Calculated properties

Cd1 Mg1 O8 Si2 Zn2 [C2] (-1.5% biaxial strain in the (010) plane, other dimensions held) was studied in MACE-MPA-0 (machine-learned potential), where its elastic strain energy equals 4.638 meV per atom and its ⟨σ∥⟩ (tension positive) equals -4.082 GPa.
Within rigid-ion Morse (force field), Ge1 O6 Si2 [C2] (-1% biaxial strain in the (001) plane) is found to have an elastic strain energy of 0.658 meV per atom and a ⟨σ∥⟩ (tension positive) of -0.773 GPa.
Within PBE, barium calcium fluoride (BaCaF₄) [R3̄m] (-0.75% biaxial strain in the (11-20) plane) is found to have an elastic strain energy of 0.537 meV per atom and a ⟨σ∥⟩ (tension positive) of -0.656 GPa.
Within PBE, tantalum titanium carbide (Ta₂TiC₃) [P3̄m1] (-2.25% biaxial strain in the (11-20) plane) is found to have an elastic strain energy of 22.89 meV per atom and a ⟨σ∥⟩ (tension positive) of -15.50 GPa.